Formula & Symmetry & Functional & Compression modulus [GPa] & observed \\
\hline
Sr$_{2}$AgGe$_{2}$Si & #69 & DFT (r2SCAN) & 57 & - \\
infinite-layer SrFeO$_{2}$ & - & r2SCAN+U & 116 & - \\
HoCoGa & Pnma & DFT (r2SCAN) & 83 & - \\
VCoIrAl & #216 & DFT (r2SCAN) & 227 & - \\
Cu$_{2}$F$_{3}$ & #44 & DFT (r2SCAN) & 38 & - \\
CaLaSn2 & Amm2 & DFT (r2SCAN) & 51 & - \\
Ba$_{4}$Ag$_{2}$In & #166 & DFT (r2SCAN) & 19 & - \\
AuBe5-type ZrCu$_{5}$ & - & DFT (r2SCAN) & 156 & - \\
La3PtIn3Ge2 & P-62m & DFT (r2SCAN) & 73 & - \\
VW$_{7}$ & #123 & DFT (r2SCAN) & 305 & - \\
Mg$_{3}$Rh$_{2}$Cu & #65 & DFT (r2SCAN) & 111 & - \\
RhPtGe$_{2}$ & #31 & DFT (r2SCAN) & 172 & - \\
NiGa$_{2}$Al$_{6}$ & #189 & DFT (r2SCAN) & 88 & - \\
Cs$_{4}$FeO$_{3}$ & #2 & r2SCAN+U+rVV10 & 30 & - \\
Ca$_{2}$PtAl$_{4}$Ge$_{2}$ & #139 & DFT (r2SCAN) & 76 & - \\
pseudo-hollandite RbCr$_{5}$Se$_{8}$ & - & DFT (r2SCAN) & 52 & - \\
Ca$_{2}$MgN$_{2}$ & #14 & DFT (r2SCAN) & 63 & - \\
BaB$_{2}$C$_{2}$ & #140 & DFT (r2SCAN) & 127 & - \\
TiIrPt$_{2}$ & #123 & DFT (r2SCAN) & 282 & - \\
Ag4Cu6F19 & I23 & DFT (r2SCAN) & 56 & - \\
CuGeO$_{3}$ & #148 & DFT (r2SCAN) & 74 & CuGeO3 (orthorhombic, Pmma): bulk modulus 39.5 GPa (hydrostatic pressure medium, high-pressure X-ray diffraction) \\
ScInIrO6 & P-31c & DFT (r2SCAN) & 167 & - \\
Ba2CoSi2O7 & P-421m & r2SCAN+U & 93 & - \\
BaMg$_{2}$(PO$_{4}$)$_{2}$ & #147 & DFT (r2SCAN) & 74 & - \\
Sc$_{2}$GaSi & #11 & DFT (r2SCAN) & 95 & - \\
YMg$_{2}$Rh$_{3}$ & #164 & DFT (r2SCAN) & 121 & - \\
La$_{6}$Sn$_{2}$ON & #225 & r2SCAN+rVV10 & 77 & - \\
SrCaPd & #14 & DFT (r2SCAN) & 28 & - \\
LaNi3CuZn & P2/m & DFT (r2SCAN) & 125 & - \\
RbSm$_{3}$F$_{10}$ & #225 & DFT (r2SCAN) & 90 & - \\
ScHfCuZn & #99 & DFT (r2SCAN) & 105 & - \\
Sc6IrCu5 & Cmmm & DFT (r2SCAN) & 106 & - \\